Compound & Case & Method & Remark & log₁₀ of the reaction probability per gas-surface collision at 300 °C, without blocking by the layer \\
\hline
CH$_3$CH$_2$I* → C$_2$H$_5$* + I* on EtCp-precovered Mo(110) (2.3 EtCp/nm²) & slab area 1.75 × 10⁻¹⁴ cm² per cell & harmonic transition-state theory on RPBE//rev-vdW-DF2 & the barrier may be too high, as the path starts above the reactants' lowest state; the barrier may be too low, as DFT didn't follow the whole path; any barrier to entering the layer is left out & -12.7 \\